Calculated properties

With r2SCAN, we obtain for tetragonal TiGeSe in P4/nmm (on the lattice of HfGeSe) a mean NN distance of 2.728 Å and an average of the 9 shortest interatomic distances from the Ti site of 2.822 Å.

Calculations on monoclinic MnPt3Co2 intermetallic in Pm (on the lattice of MnFe3Co2) with PBEsol yield a mean NN distance of 2.394 Å and an average of the 8 shortest interatomic distances from the Pt site of 2.469 Å.

With r2SCAN, we obtain for Sn2TiO4 in P42/mbc (+4.5% biaxial strain in the (001) plane, other dimensions held) a mean NN distance of 2.033 Å, a shortest O–X distance (X in the first shell) of 1.989 Å and a distance from O to its farthest first-shell neighbor of 2.291 Å.

With r2SCAN, we obtain for orthorhombic ordered Hf0.25Ti0.75Ge in Pmmm (+3.38% shear strain between [100] and [010]) a mean NN distance of 2.632 Å, a shortest Ti–X distance (X in the first shell) of 2.598 Å and a distance from Ti to its farthest first-shell neighbor of 3.084 Å.

With r2SCAN+D3(BJ), we obtain for FeV2S6 in C2/m (+2% uniaxial strain along [010], other dimensions held) a mean NN distance of 2.249 Å, a shortest V–X distance (X in the first shell) of 2.170 Å and a distance from V to its farthest first-shell neighbor of 2.514 Å.

Calculations on orthorhombic ordered PbTe0.5Se0.5 in Ima2 (on the lattice of In2TeSe) with PBEsol yield a mean NN distance of 3.055 Å and an average first-shell bond length around the Pb site of 3.313 Å.

With r2SCAN, we obtain for orthorhombic NaCa2Ga4 intermetallic in Immm (-2.25% biaxial strain in the (100) plane, other dimensions held) a mean NN distance of 2.744 Å, a shortest Ca–X distance (X in the first shell) of 3.059 Å and a distance from Ca to its farthest first-shell neighbor of 3.940 Å.

Calculations on B4N2PSb in Cm (-3% biaxial strain in the (100) plane, other dimensions held) with r2SCAN+rVV10 yield a mean NN distance of 1.616 Å, a shortest B–X distance (X in the first shell) of 1.404 Å and a distance from B to its farthest first-shell neighbor of 1.514 Å.

With r2SCAN, we obtain for rhombohedral Zr2IrRu3 intermetallic in R-3m (+1.5% biaxial strain in the (0001) plane, other dimensions held) a mean NN distance of 2.765 Å, a shortest Ru–X distance (X in the first shell) of 2.609 Å and a distance from Ru to its farthest first-shell neighbor of 2.637 Å.

With r2SCAN, we obtain for Hf2C in P-3m1 (on the lattice of Ta2C) a mean NN distance of 2.188 Å and an average of the 3 shortest interatomic distances from the Hf site of 2.188 Å.

Calculations on orthorhombic SrCaNi2Al6 intermetallic in Amm2 (on the lattice of SrCaPt2Al6) with r2SCAN yield a mean NN distance of 2.612 Å and an average of the 5 shortest interatomic distances from the Ni site of 2.464 Å.

Calculations on Pd2Ni3In2 in C2/m (+4.5% shear strain between [100] and [010]) with r2SCAN yield a mean NN distance of 2.639 Å, a shortest In–X distance (X in the first shell) of 2.648 Å and a distance from In to its farthest first-shell neighbor of 2.885 Å.

With r2SCAN, we obtain for triclinic magnesium cadmium mercury selenide (MgCdHg2Se4) in P-1 (+2.4% biaxial strain in the (010) plane, other dimensions held) a mean NN distance of 2.533 Å, a shortest Hg–X distance (X in the first shell) of 2.495 Å and a distance from Hg to its farthest first-shell neighbor of 2.500 Å.

Calculations on BaCrF6 in Fm-3m (on the lattice of SrCrF6) with r2SCAN yield a mean NN distance of 1.873 Å and an average of the 6 shortest interatomic distances from the Ba site of 2.439 Å.

With r2SCAN, we obtain for Zr3TaNb8 in R3m (+1% biaxial strain in the (10-10) plane, other dimensions held) a mean NN distance of 2.901 Å, a shortest Zr–X distance (X in the first shell) of 3.182 Å and a distance from Zr to its farthest first-shell neighbor of 3.457 Å.

Calculations on monoclinic Ga3B5N6Sb2 in Pm (on the lattice of Al3B5N6Sb2) with r2SCAN+rVV10 (remark: doubtful: a control may not isolate what it is meant to, or may not be quite as described) yield a mean NN distance of 1.585 Å and an average first-shell bond length around the Ga site of 1.889 Å.

With r2SCAN+D3(BJ), we obtain for Hf2NbSnS8 in P2/m (+2% uniaxial strain along [001], other dimensions held) a mean NN distance of 2.511 Å, a shortest Nb–X distance (X in the first shell) of 2.486 Å and a distance from Nb to its farthest first-shell neighbor of 2.497 Å.

With HSE06, we obtain for a sheet of GeBiSbSe4 a mean NN distance of 2.718 Å, a separation of the outermost nuclei along the surface normal of 10.75 Å, an a-axis lattice constant of 4.006 Å, a unit-cell edge length b of 6.965 Å and an average first-shell bond length around the Se site of 2.940 Å.

With r2SCAN, we obtain for orthorhombic hafnium niobium antimonide (Hf2NbSb) in Ama2 (on the lattice of Ti2NbSb) a mean NN distance of 2.688 Å and an average of the 14 shortest interatomic distances from the Hf site of 3.041 Å.

Calculations on Mn5Fe2Pd7 in P4/mmm (on the lattice of Mn5Fe2Ni7) with PBEsol yield a mean NN distance of 2.466 Å and an average first-shell bond length around the Pd site of 2.623 Å.

Calculations on tetragonal scandium silver selenide (ScAgSe2) in P-421m (on the lattice of TmAgSe2) with PBEsol yield a mean NN distance of 2.688 Å and an average of the 6 shortest interatomic distances from the Sc site of 2.824 Å.

With r2SCAN, we obtain for cubic Re3Ir intermetallic in Pm-3m (+2% biaxial strain in the (001) plane, other dimensions held) a mean NN distance of 2.767 Å, a shortest Re–X distance (X in the first shell) of 2.767 Å and a distance from Re to its farthest first-shell neighbor of 2.794 Å.

Calculations on η-Sn4Au in Ccce (+2% biaxial strain in the (001) plane, other dimensions held) with r2SCAN yield a mean NN distance of 2.916 Å, a shortest Sn–X distance (X in the first shell) of 2.916 Å and a distance from Sn to its farthest first-shell neighbor of 3.126 Å.

With r2SCAN, we obtain for monoclinic Sn3Na2GeTe6 in C2/m (on the lattice of Ag2Sn3GeTe6) a mean NN distance of 3.002 Å and an average of the 6 shortest interatomic distances from the Na site of 3.060 Å.